Task: estimate the transition-state theory on r2SCAN+rVV10 result for the reaction H* + H* → H2(g) (recombinative desorption) at the two atoms of one dimer (Si-H and Si-H) on H-covered Si(001)-2×1 (2.36 nm² cell) (remark: this method missed its lab check on barriers).
Answer: base-10 logarithm of the barrier-crossing rate constant in s⁻¹ at 400 °C -6.2, base-10 logarithm of the barrier-crossing rate constant in s⁻¹ at 600 °C -1.7, base-10 logarithm of the barrier-crossing rate constant in s⁻¹ at 800 °C 1.1 and base-10 logarithm of the barrier-crossing rate constant in s⁻¹ at 1000 °C 3.1

Q: What does transition-state theory on HSE06-D3(BJ)//r2SCAN+rVV10 give for the reaction O-Zr(C5H5)(NMe2)2* → O-Zr(C5H5)(NMeCH2)* + HNMe2 (hydrogen transfer between ligands; following O-H* + ZrCp(NMe2)3 → O-Zr(C5H5)(NMe2)2* + HNMe2; the grafted Zr is bonded to one O of the surface) on α-cristobalite SiO2(101) surface with a single-silanol density of 4.9 nm⁻² (1.63 nm² simulation cell) (remark: not checked against measurements)?
A: The base-10 logarithm of the barrier-crossing rate constant in s⁻¹ at 100 °C is -5.3, the base-10 logarithm of the barrier-crossing rate constant in s⁻¹ at 200 °C is -1.4, the base-10 logarithm of the barrier-crossing rate constant in s⁻¹ at 300 °C is 1.2 and the base-10 logarithm of the barrier-crossing rate constant in s⁻¹ at 400 °C is 2.9.